Calculated properties

r2SCAN gives TiMo4Ga2 (space group Pmm2) an average volume per atom of 15.1 A^3/atom.
r2SCAN+U gives BaCr2O5Pb (space group #62) a calculated energy gap of 1.62 eV.
HSE06 gives BiNaO6Tc2 (space group #31) a calculated energy gap of 2.52 eV.
r2SCAN+U gives CuSiO3 (space group C2/c) a magnetic moment per atom of 0.00 μB/atom.
r2SCAN predicts that FeSn2Zr (space group #51) has an E_f of -0.30 eV per atom.
r2SCAN predicts that N2NaO6Rb (space group #7) has an E_f of -1.01 eV per atom.
r2SCAN gives B3Ba2ClO9Sr3 (space group #20) a magnetic moment per atom of 0.00 μB/atom.
r2SCANh gives Li2PoS3 (space group #15) a reaction energy for hydrolysis to H2S of -0.12 eV per H₂O.
PBEsol predicts that BFeLaN3SrTi (space group #129) has an E_f of -1.16 eV per atom.
r2SCAN predicts that Ag2O5RuSc (space group #8) has a calculated energy gap of 0.00 eV.
r2SCAN predicts that C2Cr2Nb (space group #194) has a calculated energy gap of 0.00 eV.
HSE06+D3 gives C2HfN5Sc (space group #2) an E_f of -0.92 eV per atom.
r2SCAN predicts that HfNa2O5Si (space group #14) (no spin) has a calculated Eg^dir of 4.75 eV.
r2SCAN predicts that Cu6GeS8W (space group #216) has a theoretical density of 4.92 g/cm³, an energy relative to competing phases of 5 meV/atom and an E_coh per atom of 4.16 eV per atom. In the lab, Cu6GeS8W (catamarcaite, hexagonal, P63mc) shows a density of 4.892 g/cm³ (calculated from X-ray cell).
r2SCAN+rVV10 gives S5SbSc2 (space group #5) an average volume per atom of 23.1 A^3/atom.
r2SCAN gives CGeSn (space group #65) an E_f of 0.10 eV per atom.